Computed values

hexagonal La2O3 in P-3m1, Mn on La's site, charge +1, spin 3/2, about Cs symmetry, nucleus: La with 7 O at 2.36 to 2.70 Å, 3.95 Å from the atom with the most spin, mean of 2 alike by DFT-HSE06 (remark: hardly checked against measurements for such a metal; this charge is never the stable one; the isotropic part lacks core polarization) -> isotropic ¹³⁹La hyperfine coupling a -0.53 MHz, axial ¹³⁹La hyperfine coupling b (A∥ = a + 2b) -0.45 MHz